According to rev-vdW-DF2, Pb4Sb2S5Te2 (R-3m) (uniaxial strain ε = -1.6% along [1-100]) has an E(ε) − E(0) of 1.384 meV per atom and a uniaxial stress σ (positive in tension) of -0.977 GPa. According to DFT (PBEsol), Li4NbO4 (I4/m) (under biaxial strain of +1.5% in the (001) plane, other dimensions fixed) has an E(ε) − E(0) of 2.544 meV per atom and a mean in-plane stress (negative in compression) of 2.631 GPa. According to CHGNet 0.3.0 (machine-learned potential), Hf3NbO8 (Amm2) (+1.5% biaxial strain in the (001) plane) has an E(ε) − E(0) of 6.599 meV per atom and a mean in-plane stress (negative in compression) of 6.257 GPa. According to PET-OMAD-S (machine-learned potential), Al4As3Sb (R3m) (under biaxial strain of +2% in the (0001) plane, other dimensions fixed) has an E(ε) − E(0) of 8.677 meV per atom and a mean in-plane stress (negative in compression) of 2.728 GPa. At the CHGNet 0.3.0 (machine-learned potential) level, WSiC2 (P6_3mc) (uniaxial strain ε = +3% along [11-20]) shows an E(ε) − E(0) of 4.635 meV per atom and a uniaxial stress σ (positive in tension) of 4.473 GPa. According to DFT (PBE), LiScSTe (Pmm2) ((001) plane strained biaxially by -1%) has an E(ε) − E(0) of 1.710 meV per atom and a mean in-plane stress (negative in compression) of -1.231 GPa. At the DFT (LDA) level, In4GaP5 (Cm) ((010) plane strained biaxially by +3%) shows an E(ε) − E(0) of 18.74 meV per atom and a mean in-plane stress (negative in compression) of 4.149 GPa. According to DFT (r2SCAN), MoSi2-type OsAl2 (under biaxial strain of +1.6% in the (001) plane, other dimensions fixed) has an E(ε) − E(0) of 10.38 meV per atom and a mean in-plane stress (negative in compression) of 7.240 GPa. According to DFT (PBEsol), GeSi3C4 (Cm) (shear strain of +3% between the [001] and [010] directions) has an E(ε) − E(0) of 5.591 meV per atom and a shearing stress (τ) of 5.500 GPa. According to PET-OMat-S (machine-learned potential), Cr3SiO8 (Pmmm) (uniaxial [001] strain of +2.4%, laterally clamped) has an E(ε) − E(0) of 6.922 meV per atom and a uniaxial stress σ (positive in tension) of 9.377 GPa. At the MACE-MPA-0 (machine-learned potential) level, CoAgCu2 (C2/m) (+3% biaxial strain in the (001) plane, other dimensions held) shows an E(ε) − E(0) of 20.18 meV per atom and a mean in-plane stress (negative in compression) of 7.379 GPa. According to MACE-MPA-0 (machine-learned potential), Ni3Cu3Sn2 (Amm2) (under biaxial strain of +3.6% in the (001) plane, other dimensions fixed) has an E(ε) − E(0) of 28.04 meV per atom and a mean in-plane stress (negative in compression) of 8.237 GPa. According to PBE+D3(BJ), Sb2Se2Te (R-3m) (-1% biaxial strain in the (0001) plane) has an E(ε) − E(0) of 1.507 meV per atom and a mean in-plane stress (negative in compression) of -0.857 GPa. At the PET-MAD-S 1.6 (machine-learned potential) level, Ba2ZnSb2 (Ibam) ((001) plane strained biaxially by +0.5%) shows an E(ε) − E(0) of 0.397 meV per atom and a mean in-plane stress (negative in compression) of 0.350 GPa. According to DFT (PBEsol), HfSi4C3Ge2 (I-4m2) (-1% uniaxial strain along [001]) (remark: doubtful) has an E(ε) − E(0) of 0.770 meV per atom. At the DFT (PBEsol) level, Cd4SSeTe2 (P3m1) (-2% uniaxial strain along [0001]) shows an E(ε) − E(0) of 2.208 meV per atom and a uniaxial stress σ (positive in tension) of -1.078 GPa.